- RhNbO$_{4}$, (001) slab, ca. 13 Å thick, in the ordered crystal's own setting, outermost O sites occupied by S: DFT-PBEsol calculated minimum direct energy gap 0.440 eV
- scheelite SrWO$_{4}$, $\mathrm{Pt_{W}}$ defect, x_Pt = 25%: LAK net μ$_{spin}$ per cell 2 Bohr magnetons, largest on-site spin moment 0.625 Bohr magnetons
- Ca3Ir2B (C2/c), neutral Ca-on-Ir antisite, 24-atom cell, from the pure elements: DFT (r2SCAN) energy of formation 3.11 eV
- PtPd2Au (R-3m), (11-20) surface, 11.1 Å film: optB88-vdW electron work function 5.29 eV
- Sc$_{3}$ZrSn$_{2}$N$_{2}$ (P3m1, no. 156), $\mathrm{Nb_{Zr}}$ defect, on 1 of 4 sublattice sites: DFT (r2SCAN) near-Fermi-level density of states (DOS, window half-width ≈ 0.4 eV) 0.368 states/eV per atom
- Rh$_{3}$GeBi$_{2}$ (Cmc2$_{1}$, no. 36): HISS near-Fermi-level density of states (DOS, window half-width ≈ 0.4 eV) 0.394 states/eV per atom
- modified-fluorite RuO$_{2}$: MS2 near-Fermi-level density of states (DOS, window half-width ≈ 0.4 eV) 0.470 states/eV per atom
- TaNiAl$_{6}$ (C2, no. 5): TM (remark: doubtful: it includes the strain energy of another functional's geometry) ΔE$_{f}$ -0.24 eV per atom
- (100)-oriented Ti$_{4}$MoN$_{4}$ surface (I4/m, no. 87), 6.6 Å slab: DFT-PBEsol near-Fermi-level density of states (DOS, window half-width ≈ 0.2 eV) 0.629 states/eV per atom
- In$_{3}$Ga$_{5}$Te$_{4}$Se$_{4}$ (Pm, no. 6), $\mathrm{Se_{Te}}^{0}$ defect (site 4 of 4), pure-element reservoirs, 32-atom supercell: DFT (LDA) (remark: doubtful: it includes the strain energy of another functional's geometry) energy of formation -0.31 eV
- Mn7FeB8 (Cm): PET-OMat-S (machine-learned potential) v$_{t}$ (polycrystal) 5.076 km s⁻¹, elastic Debye temperature θ$_{D}$ 824.2 K
- SrPbZr3O8 (Cm): DFT-PBEsol m$_{e}$* 1.66 mₑ
- PdAsS (P2$_{1}$3, no. 198): r2SCAN+SOC (remark: doubtful: it includes the strain energy of another functional's geometry) ΔE$_{f}$ -0.43 eV per atom
- (100)-oriented RhPt$_{3}$ surface (I4/mmm, no. 139), 3.9 Å slab: HSE12s electron work function 5.77 eV
- MoPt2S5Te (Cm): MS-B86bl hole conductivity effective mass (directional harmonic mean) 0.909 mₑ
- (110)-oriented KO surface (Cmce, no. 64), 4.8 Å slab: DFT-PBEsol surface energy 0.34 J/m²
- (110)-oriented SiGe surface (Fmmm, no. 69), d$_{slab}$ = 12.7 Å, hydrogen termination: DFT (LDA) E$_{vac}$ − E$_{CBM}$ 4.00 eV
- Ti$_{6}$VSb$_{2}$ (P-62m, no. 189), neutral antisite vanadium on the antimony sublattice, pure-element reservoirs, 27-atom supercell: SCAN+rVV10 (remark: doubtful: it includes the strain energy of another functional's geometry) energy of formation 2.71 eV
- Rh$_{3}$Pt$_{4}$Pd (C2/m, no. 12), $\mathrm{Ag_{Rh}}$ defect (next to 8 Pt and 4 Rh), on 1 of 12 sublattice sites: r2SCAN+D3(BJ) substitution energy E$_{sub}$ 0.31 eV
- (100)-oriented ZrHgS$_{2}$ surface (C2/c, no. 15), 9.3 Å slab: DFT (r2SCAN) E$_{vac}$ − E$_{CBM}$ 5.13 eV
- VSiGe (P3$_{1}$12, no. 151): PET-OMat-S (machine-learned potential) ΔE$_{f}$ -0.28 eV per atom
- (100)-oriented Zn$_{2}$InAl$_{2}$ surface (I4/mmm, no. 139), 9.9 Å slab: DFT (r2SCAN) calculated VBM–CBM gap 0.00 eV
- ZrTi$_{2}$Nb$_{6}$ (C2/m, no. 12): DFT (r2SCAN) near-Fermi-level density of states (DOS, window half-width ≈ 0.2 eV) 1.556 states/eV per atom
- SnGe3 (R-3), (11-20) surface, 5.2 Å film: DFT (LDA) calculated VBM–CBM gap 0.00 eV